DFT results

[PET-MAD-S 1.6 (machine-learned potential)] AuZn2 (I4/mmm), +2.25% uniaxial strain along [110]: lowest optical phonon at the zone centre (negative if imaginary) = 92.61 cm⁻¹
[SevenNet-0 (machine-learned potential)] MgHfO3 (Cmce): lowest optical phonon at the zone centre (negative if imaginary) = 96.56 cm⁻¹
[PBEsol] hcp Al (P63/mmc), +1.5% shear strain between [1-100] and [11-20]: lowest optical phonon at the zone centre (negative if imaginary) = 146.1 cm⁻¹
[PBEsol] AgBiO2 (R-3m, rhombohedral): lowest optical phonon at the zone centre (negative if imaginary) = 47.40 cm⁻¹
[PBE] In2Ga2SeTe3 (Fmm2, orthorhombic), (001) in-plane biaxial strain of +1.2%: lowest optical phonon at the zone centre (negative if imaginary) = -51.89 cm⁻¹
[PBEsol] Mg2SSe (P-4m2, tetragonal), uniaxial strain ∥ [110]: -0.5%: lowest optical phonon at the zone centre (negative if imaginary) = 95.87 cm⁻¹, mean electronic relative permittivity = 4.436, long-wavelength refractive index (mean over directions) = 2.106
[SevenNet-0 (machine-learned potential)] InGa3Al2P6 (P3m1): lowest optical phonon at the zone centre (negative if imaginary) = 40.06 cm⁻¹
[MACE-MPA-0 (machine-learned potential)] InCuO (Cmme, orthorhombic): lowest optical phonon at the zone centre (negative if imaginary) = -37.11 cm⁻¹
[CHGNet 0.3.0+D3(BJ) (machine-learned potential)] half-Heusler YPdBi (F-43m): lowest optical phonon at the zone centre (negative if imaginary) = 96.04 cm⁻¹
[MACE-MPA-0 (machine-learned potential)] Pb2HfTiO6 (R3m, rhombohedral): lowest optical phonon at the zone centre (negative if imaginary) = -30.69 cm⁻¹
[PBE] Ge3Sn (P3m1, trigonal): lowest optical phonon at the zone centre (negative if imaginary) = 43.15 cm⁻¹
[LDA] In3GaAs2Bi2 (R3m): lowest optical phonon at the zone centre (negative if imaginary) = 22.79 cm⁻¹
[PET-OMat-S+D3(BJ) (machine-learned potential)] CdI2-type HfS2: lowest optical phonon at the zone centre (negative if imaginary) = 140.9 cm⁻¹
[PBE] Na3LiBr4 (P-43m, cubic): lowest optical phonon at the zone centre (negative if imaginary) = 44.38 cm⁻¹, mean electronic relative permittivity = 2.393, long-wavelength refractive index (mean over directions) = 1.547, birefringence (extraordinary less ordinary index) = 0.000
[PBE] GeSnO4 (P21/c, monoclinic): lowest optical phonon at the zone centre (negative if imaginary) = 128.4 cm⁻¹
[r2SCAN] A15 V3Si (Pm-3n), +1% biaxial strain in the (111) plane, other dimensions held: lowest optical phonon at the zone centre (negative if imaginary) = 93.80 cm⁻¹
[SevenNet-l3i5 (machine-learned potential)] HfMoN2 (P-3m1, trigonal): lowest optical phonon at the zone centre (negative if imaginary) = 85.73 cm⁻¹
[PBEsol] GaAl2PAs2 (P3m1, trigonal), P = 1 GPa: lowest optical phonon at the zone centre (negative if imaginary) = 59.74 cm⁻¹, mean electronic relative permittivity = 10.18
[PET-OMat-S (machine-learned potential)] AgNiSn2 (P-3m1, trigonal): lowest optical phonon at the zone centre (negative if imaginary) = 87.25 cm⁻¹
[PET-OMat-S (machine-learned potential)] PtCoNi2Si2 (P3m1, trigonal): lowest optical phonon at the zone centre (negative if imaginary) = 112.4 cm⁻¹
[PBE+D3(BJ)] Sb2STe2 (R3m), +1% biaxial strain in the (0001) plane, other dimensions held: lowest optical phonon at the zone centre (negative if imaginary) = 49.03 cm⁻¹
[vdW-DF-cx] Ti3InN (Pm-3m): lowest optical phonon at the zone centre (negative if imaginary) = 160.9 cm⁻¹
[PET-OMAD-S+D3(BJ) (machine-learned potential)] WMoSe4 (P-6m2, hexagonal), (0001) in-plane biaxial strain of +1.2%: lowest optical phonon at the zone centre (negative if imaginary) = 31.69 cm⁻¹
[PET-OMat-S (machine-learned potential)] InAlN2 (P3m1, trigonal), (0001) in-plane biaxial strain of -2%: lowest optical phonon at the zone centre (negative if imaginary) = 142.1 cm⁻¹